Simulation summary

- vacuum-separated HfO2 (001) slab containing 2 cation planes and constructed from the tetragonal structure (space group P42/nmc), indexed with a = 3.6 Å, b = 3.6 Å, c = 5.2 Å, coverage of 2 H2O per 25 Å² on each surface: r2SCAN+rVV10 (remark: not checked against measurements; the film left that phase as it relaxed, and what it became depends on the search) mean bond distance from surface OH to its 2 neighbouring cations 2.19 angstrom, mean QTAIM charge of surface OH with 2 nearest-neighbour cations -0.68 e